First-principles data

| Compound | Case | Functional | Remark | Projection of the CBM state onto Re [%] | CBM spin splitting (minority − majority) [eV] |
|---|---|---|---|---|---|
| HfS2, P-3m1 phase, with 4.17% of Hf replaced by Re (6.2 × 10^20 cm^-3) | layered crystal in bulk form, neutral dopant superlattice, r2SCAN+rVV10 cell parameters of the undoped host, SOC excluded | r2SCAN on r2SCAN+rVV10 geometries | not checked against measurements | 17 | -0.211 |